When an O atom (neighbours Ga at 1.88 Å (which has 3 O), Zn at 2.00 Å (4 O), Zn at 2.07 Å (5 O), Zn at 2.16 Å (4 O); 3.02 Å from the defect) at an O vacancy (charge +1; the missing O was bonded to 2 Ga and 1 Zn; nearest metals Ga at 1.7 Å, Ga at 1.8 Å, Zn at 2.6 Å, Zn at 3.2 Å and Ga at 3.3 Å) in amorphous In-Ga-Zn oxide (In:Ga:Zn = 1:3:6) is calculated with r2SCAN meta-GGA (remark: a learned potential made the glass; this form is never the stable one in HSE06), the net s spin on the atom (in its PAW sphere) is 0.003 electrons and the net p spin on the atom (in its PAW sphere) is 0.059 electrons. We ran TASK on r²SCAN geometries on silicon-doped GaAs (F-43m) with a dopant concentration of 3.4×10²⁰ atoms/cm³ (1.56% of the arsenic replaced) (periodic neutral impurities, r2SCAN lattice of the undoped host, spin-orbit coupling neglected) (remark: the same calculation in HSE06 missed its lab check) and found that its calculated change in the band gap on doping (between the host-like band edges) is -0.027 eV. When the gas-phase reaction Ag(thd) → Ag + thd (thd: 2,2,6,6-tetramethyl-3,5-heptanedionato) is calculated with ωB97M(2)//PBE0-D3(BJ) (remark: not checked against measurements), the bond dissociation enthalpy at 298 K is 246.7 kJ/mol. We ran ωB97M-V//ωB97X-D3(BJ) on the gas-phase reaction SiHF₂Cl⁻ → SiHF₂ + Cl⁻ (remark: not checked against measurements; the ion is at best metastable) and found that its dissociation energy at 0 K is 1.29 eV.